DFT results

## gaseous CBr3⁺, singlet, cation of: tribromomethyl radical
ωB97X-D3(BJ) results
C-Br distance (center to ligand): 1.800 Å
Br-C-Br angle: 120 degrees